First-principles data

Cu$_{3}$In (Pm$\bar{3}$m, cubic) | r2SCAN+rVV10 | plasma frequency along a 9.17 eV | plasma frequency along b 9.17 eV | plasma frequency along c 9.17 eV | highest plasma frequency of any direction 9.17 eV
MgHf$_{2}$CoNi$_{2}$Sb$_{3}$ (Cm, monoclinic) | r2SCAN | volume 18.4 Å³ per atom
CrRu3B8 (Pmm2) | PBEsol | bulk modulus 302 GPa
(113)-oriented Pd$_{4}$Zn$_{2}$As surface (P4/mmm, tetragonal) | r2SCAN | surface energy 1.06 J/m²
NaMnTe$_{2}$ (R$\bar{3}$m, rhombohedral) | r2SCAN | shear modulus 18 GPa | Young's modulus 46 GPa
Pb$_{4}$Bi$_{3}$Fe$_{2}$Cr$_{3}$O$_{16}$ (C2, monoclinic) | r2SCAN+U | net moment 0.00 μB per atom
FeAuO$_{2}$ (R$\bar{3}$m, rhombohedral), u: 5.0, double counting: following, bands: pbesol, kelvin: 600, wavelength: 633 | PBEsol+DMFT at 600 K with U = 5 eV and no U on the anions | paramagnet's gap in DMFT's optics 1.1 eV | reflectance at 633 nm by DMFT 35 % | absorption coefficient at 633 nm by DMFT 9.4 per μm | photon energy at which an insulator's absorption reaches 5 per μm by DMFT 1.8 eV | solar absorptance of an insulator's 200 nm film by DMFT 50 %
NaAlSn$_{5}$ (Cmc2$_{1}$, orthorhombic) | r2SCAN+rVV10 | volume 30.6 Å³ per atom
ZnWN$_{2}$ (P3m1, trigonal), temperature: 300 | Boltzmann equation in PET-MAD, on a structure that the potential relaxed and DFT didn't | mean lattice thermal conductivity at 300 K by the Boltzmann equation in a learned potential 27.83 W/(m K) | lattice thermal conductivity in its best direction at 300 K by the Boltzmann equation in a learned potential 36.75 W/(m K) | lattice thermal conductivity in its worst direction at 300 K by the Boltzmann equation in a learned potential 9.99 W/(m K) | ratio of the best direction's lattice thermal conductivity to the worst's at 300 K by the Boltzmann equation in a learned potential 3.68 | mean lattice thermal conductivity with one isotope of each element at 300 K by the Boltzmann equation in a learned potential 29.78 W/(m K) | mean width of the phonons, as a share of their frequency, at 300 K by the Boltzmann equation in a learned potential 1.03 %
Zr2Tc2C3 (C2/m), spin-orbit: if heavy | r2SCAN | logarithmic mean energy of the phonons that couple in r2SCAN, with any correction for spin-orbit coupling 25.9 meV | product of λ and the phonons' mean square energy in r2SCAN, with any correction for spin-orbit coupling 495 meV²
BiAlSe$_{2}$ (R$\bar{3}$m, rhombohedral) | G0W0 from r2SCAN | lifetime of electrons at 2 eV by G0W0 10.7 fs | inelastic mean free path of electrons at 2 eV by G0W0 6.6 nm | inelastic mean free path of electrons at 5 eV by G0W0 4.3 nm | lifetime of holes at 2 eV by G0W0 15.7 fs | inelastic mean free path of holes at 2 eV by G0W0 9.3 nm
Ba$_{2}$LaPN$_{4}$ (P2$_{1}$/m, monoclinic) | HSE06 | theoretical least direct gap 2.10 eV
Nb2RuS6 (Cm), temperature: 300 | r2SCAN+rVV10 | lattice thermal conductivity in its best direction at 300 K by the Boltzmann equation in r2SCAN 52.20 W/(m K) | mean lattice thermal conductivity with one isotope of each element at 300 K by the Boltzmann equation in r2SCAN 35.95 W/(m K) | share of the heat-carrying phonons' scattering that is by four-phonon collisions at 300 K by the Boltzmann equation in r2SCAN 2.4 % | free path beyond which half of the heat is carried at 300 K by the Boltzmann equation in r2SCAN 122.4 nm | lattice thermal conductivity along a at 300 K by the Boltzmann equation in r2SCAN 52.20 W/(m K) | lattice thermal conductivity along b at 300 K by the Boltzmann equation in r2SCAN 48.66 W/(m K)
Sc$_{3}$Os$_{2}$IrGe$_{2}$B (Amm2, orthorhombic) | r2SCAN | volume 14.9 Å³ per atom
Tb2Fe17C (C2/m), (110) surface | r2SCAN | surface energy 2.18 J/m²
Ag$_{3}$Au$_{3}$Ge$_{10}$P$_{12}$ (R3m, rhombohedral) | r2SCAN+rVV10 | energy of formation 0.05 eV per atom